Computed values

## K<sub>2</sub>MoO<sub>3</sub>S(100) slab [C2/m], terminated by K over O
r2SCAN results
calculated gap at face: 3.25 eV

## LuRu3O9 [P21/m], (010) surface, ending in LuO2.5 (out of LuO3) over 2 O, from the bulk band edges
r2SCAN results
electron affinity: 4.75 eV

## BaO<sub>6</sub>Te<sub>2</sub> [Cmcm], S<sub>O</sub> defect, 4c site (0, 0.73, 0.25), most favorable growth conditions for this defect
r²SCAN with HSE06 band edges results
remark: further charges may be stable
formation energy with Fermi level in mid gap: 4.91 eV

## BaBi<sub>4</sub>Mg<sub>5</sub> [P-3m1], O<sub>Bi</sub> defect, defect at 2d (1/3, 2/3, 0.4), optimal synthesis conditions for its formation
r²SCAN+rVV10 with HSE06 band edges results
formation energy with Fermi level in mid gap: 2.22 eV